| Crystal | Theory | Result | expt. |
|---|---|---|---|
| CuGaSe$_{2}$(110) (I-42d)/CaTiO$_{3}$(001) (Pnma) heterojunction | r2SCAN+rVV10 with HSE06 band edges | valence band lineup (CuGaSe$_{2}$ measured from CaTiO$_{3}$) 3.05 eV; conduction band lineup (CuGaSe$_{2}$ measured from CaTiO$_{3}$) 0.488 eV | - |
| BaMg$_{2}$Bi$_{2}$(0001) (P-3m1)/BaSnO$_{3}$(100) (Pm-3m) heterojunction | r2SCAN+rVV10 with HSE06 band edges | valence band lineup (BaMg$_{2}$Bi$_{2}$ measured from BaSnO$_{3}$) 3.34 eV; conduction band lineup (BaMg$_{2}$Bi$_{2}$ measured from BaSnO$_{3}$) 1.33 eV | - |
| BiNbO$_{4}$(010) (Pnna)/ZnCr$_{2}$O$_{4}$(111) (Fd-3m) heterojunction | r2SCAN+rVV10 with HSE06 band edges | valence band lineup (BiNbO$_{4}$ measured from ZnCr$_{2}$O$_{4}$) -0.454 eV; conduction band lineup (BiNbO$_{4}$ measured from ZnCr$_{2}$O$_{4}$) -0.569 eV | - |
| AlGaN$_{2}$(010) (Pmc2$_{1}$) [wurtzite (10-10)]/LaN(100) (Fm-3m) heterojunction, fit 2 | r2SCAN+rVV10 with HSE06 band edges | valence band lineup (AlGaN$_{2}$ measured from LaN) -1.40 eV; conduction band lineup (AlGaN$_{2}$ measured from LaN) 2.34 eV | - |
| P3121 Se(10-10) on Fd-3m Si(110), fit 3 | r2SCAN+rVV10 with HSE06 band edges | valence band lineup (Se measured from Si) -0.100 eV; conduction band lineup (Se measured from Si) 0.359 eV | - |
| BaTiO$_{3}$(010) (Amm2)/CdS(110) (F-43m) heterojunction | r2SCAN+rVV10 with HSE06 band edges | valence band lineup (BaTiO$_{3}$ measured from CdS) -1.06 eV; conduction band lineup (BaTiO$_{3}$ measured from CdS) 0.344 eV | - |
| P-3m1 HfSe2(0001) on I-42d ZnCN2(110) | r2SCAN+rVV10 with HSE06 band edges | valence band lineup (HfSe$_{2}$ measured from ZnCN$_{2}$) 1.06 eV; conduction band lineup (HfSe$_{2}$ measured from ZnCN$_{2}$) -2.86 eV | - |
| F-43m NbRuSb(110) on P-43m Cu3TaS4(110) | r2SCAN+rVV10 with HSE06 band edges | valence band lineup (NbRuSb measured from Cu$_{3}$TaS$_{4}$) 0.741 eV; conduction band lineup (NbRuSb measured from Cu$_{3}$TaS$_{4}$) -1.11 eV | - |
| SrSnO$_{3}$(010) (Pnma)/GaAs(100) (F-43m) heterojunction, fit 2 | r2SCAN+rVV10 with HSE06 band edges | valence band lineup (SrSnO$_{3}$ measured from GaAs) -2.55 eV; conduction band lineup (SrSnO$_{3}$ measured from GaAs) -0.281 eV | - |
| I41/a ZrGeO4(001) on F-43m BAs(100) | r2SCAN+rVV10 with HSE06 band edges | valence band lineup (ZrGeO$_{4}$ measured from BAs) -4.38 eV | - |
| GaP(100) (F-43m)/Sr$_{4}$As$_{2}$O(001) (I4/mmm) heterojunction | r2SCAN+rVV10 with HSE06 band edges | valence band lineup (GaP measured from Sr$_{4}$As$_{2}$O) -0.553 eV; conduction band lineup (GaP measured from Sr$_{4}$As$_{2}$O) -0.0880 eV | - |
| SrF$_{2}$(110) (Fm-3m)/SiB$_{3}$(110) (Imma) heterojunction | r2SCAN+rVV10 with HSE06 band edges | valence band lineup (SrF$_{2}$ measured from SiB$_{3}$) -5.51 eV; conduction band lineup (SrF$_{2}$ measured from SiB$_{3}$) 1.37 eV | - |
| P63/mmc GaSe(0001) on R-3m GeSb2Te4(0001) | r2SCAN+rVV10 with HSE06 band edges | valence band lineup (GaSe measured from GeSb$_{2}$Te$_{4}$) -0.792 eV; conduction band lineup (GaSe measured from GeSb$_{2}$Te$_{4}$) 0.774 eV | - |
| Y$_{2}$Si$_{2}$O$_{7}$(110) (C2/m)/CaPtF$_{6}$(10-11) (R-3) heterojunction | r2SCAN+rVV10 with HSE06 band edges | valence band lineup (Y$_{2}$Si$_{2}$O$_{7}$ measured from CaPtF$_{6}$) 1.28 eV; conduction band lineup (Y$_{2}$Si$_{2}$O$_{7}$ measured from CaPtF$_{6}$) 3.25 eV | - |
| I41/amd TiO2(101) on F-43m GaN(110) | r2SCAN+rVV10 with HSE06 band edges | valence band lineup (TiO$_{2}$ measured from GaN) -1.71 eV; conduction band lineup (TiO$_{2}$ measured from GaN) -1.12 eV | the interface of GaN with TiO2: valence band offset 0.09 eV (GaN's edge is the higher, oxidised Ti film, XPS), conduction band offset 0.34 eV (GaN's edge is the higher, oxidised Ti film, XPS) |
| SrMg$_{2}$As$_{2}$(0001) (P-3m1)/Cs$_{2}$ZrCl$_{6}$(111) (Fm-3m) heterojunction | r2SCAN+rVV10 with HSE06 band edges | valence band lineup (SrMg$_{2}$As$_{2}$ measured from Cs$_{2}$ZrCl$_{6}$) 4.36 eV; conduction band lineup (SrMg$_{2}$As$_{2}$ measured from Cs$_{2}$ZrCl$_{6}$) 1.29 eV | - |
| Si(111) (Fd-3m)/BaF$_{2}$(111) (Fm-3m) heterojunction | r2SCAN+rVV10 with HSE06 band edges | valence band lineup (Si measured from BaF$_{2}$) 6.31 eV; conduction band lineup (Si measured from BaF$_{2}$) -1.41 eV | - |
| P-3m1 CaMg2Sb2(10-11) on Fm-3m Li2Se(111) | r2SCAN+rVV10 with HSE06 band edges | valence band lineup (CaMg$_{2}$Sb$_{2}$ measured from Li$_{2}$Se) 1.68 eV; conduction band lineup (CaMg$_{2}$Sb$_{2}$ measured from Li$_{2}$Se) -0.822 eV | - |
| Ag2BaSnSe4 (001) [I222]/ZnSiN2 (010) [Pna21] junction | r2SCAN+rVV10 with HSE06 band edges | valence band lineup (Ag$_{2}$BaSnSe$_{4}$ measured from ZnSiN$_{2}$) 1.97 eV; conduction band lineup (Ag$_{2}$BaSnSe$_{4}$ measured from ZnSiN$_{2}$) -2.04 eV | - |
| RuIn$_{3}$(001) (P4$_{2}$/mnm)/YN(100) (Fm-3m) heterojunction | r2SCAN+rVV10 with HSE06 band edges | valence band lineup (RuIn$_{3}$ measured from YN) 0.906 eV; conduction band lineup (RuIn$_{3}$ measured from YN) 0.400 eV | - |
| BaO(100) (Fm-3m)/CaMnO$_{3}$(010) (Pnma) heterojunction | r2SCAN+rVV10 with HSE06 band edges | valence band lineup (BaO measured from CaMnO$_{3}$) 0.701 eV; conduction band lineup (BaO measured from CaMnO$_{3}$) 2.02 eV | - |
| Ge(100) (Fd-3m)/CaS(100) (Fm-3m) heterojunction, fit 2 | r2SCAN+rVV10 with HSE06 band edges | valence band lineup (Ge measured from CaS) 2.31 eV; conduction band lineup (Ge measured from CaS) -0.416 eV | - |
| Ba$_{3}$P$_{2}$O$_{8}$(0001) (R-3m)/SnO$_{2}$(101) (P4$_{2}$/mnm) heterojunction | r2SCAN+rVV10 with HSE06 band edges | valence band lineup (Ba$_{3}$P$_{2}$O$_{8}$ measured from SnO$_{2}$) 2.13 eV; conduction band lineup (Ba$_{3}$P$_{2}$O$_{8}$ measured from SnO$_{2}$) 6.34 eV | - |
| F-43m GaP(110) on Fd-3m C(110), fit 3 | r2SCAN+rVV10 with HSE06 band edges | valence band lineup (GaP measured from C) -0.241 eV; conduction band lineup (GaP measured from C) -3.33 eV | - |
| Te(10-10) (P3$_{1}$21)/MgO(100) (Fm-3m) heterojunction | r2SCAN+rVV10 with HSE06 band edges | valence band lineup (Te measured from MgO) 1.99 eV; conduction band lineup (Te measured from MgO) -4.29 eV | - |
| ZnGeAs$_{2}$(100) (I-42d)/Si(110) (Fd-3m) heterojunction, fit 3 | r2SCAN+rVV10 with HSE06 band edges | valence band lineup (ZnGeAs$_{2}$ measured from Si) 0.175 eV; conduction band lineup (ZnGeAs$_{2}$ measured from Si) 0.0801 eV | - |
| I-42d CuGaSe2(103) on I-42m Ag2ZnSnS4(103) | r2SCAN+rVV10 with HSE06 band edges | valence band lineup (CuGaSe$_{2}$ measured from Ag$_{2}$ZnSnS$_{4}$) 0.511 eV; conduction band lineup (CuGaSe$_{2}$ measured from Ag$_{2}$ZnSnS$_{4}$) 0.550 eV | - |
| LaSF(001) (P4/nmm)/CdS(10-10) (P6$_{3}$mc) heterojunction | r2SCAN+rVV10 with HSE06 band edges | valence band lineup (LaSF measured from CdS) -0.658 eV; conduction band lineup (LaSF measured from CdS) -0.496 eV | - |
| SrSb$_{2}$O$_{6}$(11-20) (P-31m)/TiO$_{2}$(101) (P4$_{2}$/mnm) heterojunction | r2SCAN+rVV10 with HSE06 band edges | valence band lineup (SrSb$_{2}$O$_{6}$ measured from TiO$_{2}$) -1.64 eV; conduction band lineup (SrSb$_{2}$O$_{6}$ measured from TiO$_{2}$) -0.155 eV | - |
| I4/mmm Ba2ZrS4(001) on P3221 SiO2(10-11), fit 2 | r2SCAN+rVV10 with HSE06 band edges | valence band lineup (Ba$_{2}$ZrS$_{4}$ measured from SiO$_{2}$) 1.81 eV; conduction band lineup (Ba$_{2}$ZrS$_{4}$ measured from SiO$_{2}$) -4.69 eV | - |
| Te(10-10) (P3$_{1}$21)/InGaZnO$_{4}$(11-20) (R3m) heterojunction | r2SCAN+rVV10 with HSE06 band edges | valence band lineup (Te measured from InGaZnO$_{4}$) 2.15 eV; conduction band lineup (Te measured from InGaZnO$_{4}$) -0.422 eV | - |
| Fd-3m Lu2Ti2O7(110) on Fm-3m Rb2PtCl6(110) | r2SCAN+rVV10 with HSE06 band edges | valence band lineup (Lu$_{2}$Ti$_{2}$O$_{7}$ measured from Rb$_{2}$PtCl$_{6}$) 0.635 eV; conduction band lineup (Lu$_{2}$Ti$_{2}$O$_{7}$ measured from Rb$_{2}$PtCl$_{6}$) 1.89 eV | - |